r2SCAN meta-GGA run on BaMgF4 in Cmc2_1, #36, (010)-oriented surface, slab thickness = 7.3 Å finished: surface energy γ = 0.36 J/m2
HSE06 hybrid DFT run on Na3TaS4 in I-42m, #121, (100)-oriented surface, slab thickness = 9.2 Å finished: surface energy γ = 0.39 J/m2
GGA-PBEsol run on Ni3B in Cmcm, #63, (100)-oriented surface, slab thickness = 5.4 Å finished: surface energy γ = 2.92 J/m2
r2SCAN meta-GGA run on Ba3As in R-3m, #166, (11-20)-oriented surface, slab thickness = 6.9 Å finished: surface energy γ = 0.43 J/m2
DFT-LDA run on ThNiSi in I41md, (110) surface, 10.0 Å film (remark: doubtful: it includes the strain energy of another functional's geometry) finished: surface energy γ = 1.74 J/m2
GGA-PBEsol run on La2ScInO6 in P21/c, (010) surface, 11.3 Å film finished: surface energy γ = 1.17 J/m2
PET-OMat-S (machine-learned potential) run on Hf2PdSi2 in C2/m, (100) surface, 8.9 Å film finished: surface energy γ = 1.88 J/m2
r2SCAN+D3(BJ)+SOC run on Y2PtAl in P4/mmm, #123, (110)-oriented surface, slab thickness = 10.0 Å finished: surface energy γ = 1.44 J/m2
DFT-LDA run on MoNiCu2 in P4mm, (110) surface, 9.1 Å film (remark: doubtful: it includes the strain energy of another functional's geometry) finished: surface energy γ = 2.58 J/m2
GGA-PBEsol run on Ca6SeTe5 in C2/m, #12, (010)-oriented surface, slab thickness = 6.6 Å finished: surface energy γ = 0.71 J/m2
GGA-PBEsol run on α-GaF3, (10-10)-oriented surface, slab thickness = 7.2 Å (remark: doubtful: two programs disagree under PBEsol) finished: surface energy γ = 0.71 J/m2
GGA-PBEsol run on CdGa2HfO6 in P-3m1, #164, (11-20)-oriented surface, slab thickness = 3.4 Å finished: surface energy γ = 0.59 J/m2
N12 run on zeta-V4C3, (11-20)-oriented surface, slab thickness = 4.3 Å (remark: doubtful: it includes the strain energy of another functional's geometry) finished: surface energy γ = 3.39 J/m2
PET-OMat-S (machine-learned potential) run on CoPdNi2 in R3m, #160, (11-20)-oriented surface, slab thickness = 7.7 Å finished: surface energy γ = 1.95 J/m2
r2SCAN+rVV10 run on ScZrPSe in R3m, (11-20) surface, 7.3 Å film finished: surface energy γ = 1.57 J/m2
HSE06 hybrid DFT run on ordered Zr0.5Ti1.5N in Amm2, #38, (010)-oriented surface, slab thickness = 3.5 Å (remark: doubtful: it includes the strain energy of another functional's geometry) finished: surface energy γ = 2.33 J/m2
HSEsol run on V4Cr2Mn3 in P-3m1, #164, (10-10)-oriented surface, slab thickness = 13.9 Å (remark: doubtful: it includes the strain energy of another functional's geometry) finished: surface energy γ = 3.95 J/m2
EAM (force field) run on Fe4Pt5Ni4 in I4/m, #87, (101)-oriented surface, slab thickness = 3.4 Å finished: surface energy γ = 2.75 J/m2
SevenNet-0 (machine-learned potential) run on LaIrGe2Si in I4mm, #107, (100)-oriented surface, slab thickness = 8.8 Å finished: surface energy γ = 0.83 J/m2
r2SCAN+rVV10 run on Ta5Fe in P4/mmm, #123, (101)-oriented surface, slab thickness = 9.1 Å (remark: doubtful: it includes the strain energy of another functional's geometry) finished: surface energy γ = 3.19 J/m2
r2SCAN+SOC run on Sr3In4Ge2 in C2/m, (110) surface, 17.2 Å film (remark: doubtful: it includes the strain energy of another functional's geometry) finished: surface energy γ = 0.68 J/m2
HSE06 hybrid DFT run on Ca3N2 in P-3m1, (11-20) surface, 5.8 Å film finished: surface energy γ = 1.27 J/m2
WC run on Rh4Ni in Immm, #71, (001)-oriented surface, slab thickness = 6.6 Å (remark: doubtful: it includes the strain energy of another functional's geometry) finished: surface energy γ = 2.78 J/m2
optB88-vdW run on SrCuBiSe3 in P2_1/m, #11, (010)-oriented surface, slab thickness = 8.2 Å (remark: doubtful: it includes the strain energy of another functional's geometry) finished: surface energy γ = 0.60 J/m2